Task: estimate the DFT-r2SCAN result for the (110) surface of ZrRuRhGa (space group F-43m) (4.4 Å film).
Answer: computed energy band gap 0.0 eV

Q: What does DFT-HSE06 give for a (110) film of Fe3PtNi2 (about 7 Å thick (on the ordered crystal's own axes))?
A: The computed energy band gap is 0.0 eV.

Q: What does HSE06+D3 give for B7N4P3 (space group Cm) (remark: doubtful: the k-points may have missed a band edge, or a crossing of bands)?
A: The computed energy band gap is 1.4 eV.

Task: estimate the HSE03 result for the (001) surface of tetragonal Nb2W (space group No. 139) (film thickness 19.4 Å).
Answer: computed energy band gap 0.0 eV

Q: What does DFT-HSE06 give for hexagonal Y2Pt3Cu (space group No. 194)?
A: The computed energy band gap is 0.0 eV.

Q: What does DFT-PBEsol give for the (001) surface of monoclinic PtAgO2 (space group No. 10) (film thickness 14.0 Å)?
A: The computed energy band gap is 0.0 eV.

Task: estimate the DFT-HSE06 result for the (110) surface of tetragonal WCrB2 (space group No. 109) (film thickness 5.3 Å).
Answer: computed energy band gap 0.0 eV

Q: What does DFT-PBEsol give for the (11-20) surface of rhombohedral BaMoF6 (space group No. 166) (film thickness 11.2 Å)?
A: The computed energy band gap is 0.0 eV.

Q: What does HSE12 give for Ti3ZnAl (space group Cmcm)?
A: The computed energy band gap is 0.0 eV.

Q: What does DFT-PBEsol give for the (0001) surface of rhombohedral SmOF (film thickness 6.4 Å)?
A: The computed energy band gap is 0.0 eV.

Q: What does DFT-HSE06 give for MoIr3Al2 (space group P4/mmm)?
A: The computed energy band gap is 0.0 eV.

Task: estimate the DFT-HSE06 result for the (100) surface of orthorhombic YbAu3 (space group No. 59) (film thickness 9.9 Å).
Answer: computed energy band gap 0.0 eV

Task: estimate the DFT-HSE06 result for the (110) surface of cubic MnCoPtGa (space group No. 216) (film thickness 8.4 Å).
Answer: computed energy band gap 0.0 eV

Q: What does DFT-PBEsol give for a (100) film of Sc3SiN (about 9 Å thick (on the ordered crystal's own axes), with Lu for the outermost Sc)?
A: The computed energy band gap is 0.0 eV.

Task: estimate the DFT-HSE06 result for a (110)-oriented film of ThSe (thickness of about 10 Å, with substitution of the outermost Th by Hf).
Answer: computed energy band gap 0.0 eV

Q: What does r2SCAN+rVV10 give for the (010) surface of monoclinic BaCF (space group No. 12) (film thickness 10.8 Å)?
A: The computed energy band gap is 3.2 eV.

Q: What does DFT-PBEsol give for tetragonal TaNbPd (space group No. 129)?
A: The computed energy band gap is 0.0 eV.

Task: estimate the PBEsol+SOC result for tetragonal CoPtCu2 (space group No. 99).
Answer: computed energy band gap 0.0 eV

Task: estimate the r2SCAN0 result for MgHgZn6S4Te4 (space group Pm) (remark: doubtful).
Answer: computed energy band gap 1.5 eV

Q: What does DFT-r2SCAN give for tetragonal Ni2Si (space group No. 139)?
A: The computed energy band gap is 0.0 eV.
In the lab, Ni2Si (Pnma) shows a band gap of 0 eV (metallic, no gap).

Task: estimate the SCAN+rVV10 result for the (001) surface of CaGeO3 perovskite (space group Pnma) (10.5 Å film).
Answer: computed energy band gap 2.0 eV

Q: What does HISS give for tetragonal Co4Zn (space group No. 87)?
A: The computed energy band gap is 0.0 eV.

Q: What does DD-r2SCANH give for tetragonal Sc2MoO6 (space group No. 121)?
A: The computed energy band gap is 5.3 eV.

Task: estimate the N12-SX result for the (11-20) surface of K3Cl2I (space group P-3m1) (11.4 Å film).
Answer: computed energy band gap 4.4 eV

Task: estimate the HSE12s result for the (010) surface of monoclinic Y6N5F (space group No. 12) (film thickness 10.3 Å).
Answer: computed energy band gap 0.0 eV

Task: estimate the DFT-HSE06 result for orthorhombic ordered W0.25Mo0.75C (space group No. 31).
Answer: computed energy band gap 0.0 eV

Task: estimate the HSE12s result for monoclinic Ga2Al5N7 (space group No. 12).
Answer: computed energy band gap 4.7 eV

Task: estimate the DFT (LDA) result for the (10-10) surface of D019 WIr3 (space group P63/mmc) (4.8 Å film).
Answer: computed energy band gap 0.0 eV

Task: estimate the mBEEF result for the (100) surface of tetragonal ZrPt7Ge2 (space group No. 139) (film thickness 6.0 Å).
Answer: computed energy band gap 0.0 eV

Task: estimate the DFT-PBEsol result for cubic ordered Mg0.25Hg0.75S (space group No. 215).
Answer: computed energy band gap 0.4 eV

Task: estimate the HSE06+D3(BJ) result for trigonal GaGeTe3 (space group No. 162).
Answer: computed energy band gap 0.3 eV

Task: estimate the AM05 result for monoclinic RhAg2F8 (space group No. 12).
Answer: computed energy band gap 0.0 eV